Computed values

Compound, Space group, Functional, Result, experiment
cesium sodium aluminum antimonide Cs2NaAlSb2, "Ibam, #72", r2SCAN+rVV10, distance to the next valence band 0.03 eV, -
strontium chromite, "P21/m, #11", r2SCAN+U, magnetic moment 0.00 μB per atom, -
Tl3Er2ScTe6, C2/m, r2SCAN+rVV10, volume 32.7 Å³ per atom, -
calcium manganese rhodium phosphide CaMnRhP2, "I-4m2, #119", r²SCAN, elastic constant (C11) 194 GPa; elastic constant (C12) 56.3 GPa; elastic constant (C13) 70.9 GPa; elastic constant (C33) 180 GPa; elastic constant (C44) 76.0 GPa; elastic constant (C66) 58.1 GPa, -
thallium manganese trifluoride, "Pm-3m, #221", r2SCAN+U, energy above hull 0.0 meV/atom; density 6.88 g/cm³; formation energy with spin-orbit coupling -2.540 eV/atom, density 6.79 g/cm³ (cubic perovskite)
Ba-Zn-Sn-Bi compound Ba2Zn4Sn3Bi, "P-4m2, #115", r²SCAN, permittivity at 633 nm (ε1) 7.3; permittivity at 633 nm (ε2) 25, -
C3H5N3S, "P21/c, #14", r2SCAN+rVV10, mean Bader basin volume (C) 8.6 Å³; mean Bader basin volume (H) 5.2 Å³; mean Bader basin volume (N) 15.3 Å³; mean Bader basin volume (S) 26.8 Å³, -
KPbMnBr6, P-31c, HSE06, calculated band gap 0.57 eV, -